DFT results

RhTi3 (space group Pm-3m, cubic) by PBEsol → ΔHf -0.3 eV per atom
K2PdPt2Te4 (space group Fmmm, orthorhombic) by r²SCAN → conduction-band effective mass 0.50 mₑ
ScPtCo2 (space group P4/mmm, tetragonal), P = 10 GPa by PET-OMat-S (machine-learned potential) (remark: doubtful: it relaxed to a cell whose proportions differ from the given one's by over 8%) → lowest optical phonon frequency at Γ (imaginary shown as negative) 154.8 1/cm
K2HgBr3Cl (space group Cm, monoclinic) by PET-OMat-S+D3(BJ) (machine-learned potential) → mean atomic volume 32 Å^3/atom
Sr2TeH2 (space group I4/mmm), on the lattice of Ca2TeH2 by r²SCAN → calculated bandgap 1.9 eV
o-HfO2 (space group Pca2_1, orthorhombic), +1% strain applied along the [100] axis by optPBE-vdW → energy relative to the unstrained structure 0.953 meV per atom, σ_uniaxial (tensile > 0) 2.910 GPa
Zr4C3P (space group Pm-3m, cubic) by PBEsol → ΔHf -0.9 eV per atom
CaYPt4Ga2 (space group P-6m2, hexagonal) by HSE12s → calculated bandgap 0.0 eV